First-principles data

Compound; Theory; Remark; Result
amorphous hafnium silicate with a crystalline TiW overlayer, with 2 interfacial O atoms per nm²; r2SCAN meta-GGA; a learned potential made the glass; "work function of the separated electrode 4.528 eV; rigid work of separation 2.296 J m⁻²"
crystalline AlRu on amorphous ZrO2 with 2 O/nm² between them; r2SCAN meta-GGA; a learned potential made the glass; "work function of the separated electrode 4.892 eV; rigid work of separation 2.829 J m⁻²"
ScTa on amorphous Al2O3; r2SCAN meta-GGA; a learned potential made the glass; "work function of the separated electrode 3.027 eV; rigid work of separation 3.933 J m⁻²"
amorphous alumina with a crystalline W3Cr overlayer, with 7 interfacial O atoms per nm²; r2SCAN meta-GGA; a learned potential made the glass; "work function of the separated electrode 5.462 eV; rigid work of separation 2.168 J m⁻²"
amorphous hafnium oxide with a crystalline MoWN2 overlayer; r2SCAN meta-GGA; a learned potential made the glass; "work function of the separated electrode 4.782 eV; rigid work of separation 2.670 J m⁻²"
largely disordered AlPb on amorphous ZrO2 with 2 O/nm² between them; r2SCAN meta-GGA; a learned potential made the glass; "work function of the separated electrode 4.423 eV; rigid work of separation 1.705 J m⁻²"
crystalline W3Cd on amorphous Al2O3; r2SCAN meta-GGA; a learned potential made the glass; "work function of the separated electrode 4.637 eV; rigid work of separation 2.094 J m⁻²"
amorphous hafnium oxide with an Ir3Pb overlayer; r2SCAN meta-GGA; a learned potential made the glass; "work function of the separated electrode 4.022 eV; rigid work of separation 0.388 J m⁻²"
amorphous alumina with a Ta3Hf overlayer; r2SCAN meta-GGA; a learned potential made the glass; "work function of the separated electrode 3.650 eV; rigid work of separation 3.364 J m⁻²"
amorphous alumina with a crystalline TiZr overlayer, with 2 interfacial O atoms per nm²; r2SCAN meta-GGA; a learned potential made the glass; "work function of the separated electrode 3.673 eV; rigid work of separation 3.784 J m⁻²"
amorphous zirconia with a W3Ti overlayer; r2SCAN meta-GGA; a learned potential made the glass; "work function of the separated electrode 3.869 eV; rigid work of separation 3.630 J m⁻²"
largely disordered Y3Ir on amorphous Al2O3 with 2 O/nm² between them; r2SCAN meta-GGA; a learned potential made the glass; "work function of the separated electrode 3.044 eV; rigid work of separation 3.102 J m⁻²"
crystalline Mo3NbC4 on amorphous ZrO2 with 7 O/nm² between them; r2SCAN meta-GGA; a learned potential made the glass; work function of the separated electrode 5.807 eV
amorphous zirconia with a Hf3Mg overlayer; r2SCAN meta-GGA; a learned potential made the glass; "work function of the separated electrode 3.520 eV; rigid work of separation 3.711 J m⁻²"
amorphous zirconia with an Al3Mo overlayer; r2SCAN meta-GGA; a learned potential made the glass; "work function of the separated electrode 4.158 eV; rigid work of separation 2.056 J m⁻²"
Re3Ta on amorphous Al2O3; r2SCAN meta-GGA; a learned potential made the glass; "work function of the separated electrode 4.120 eV; rigid work of separation 2.766 J m⁻²"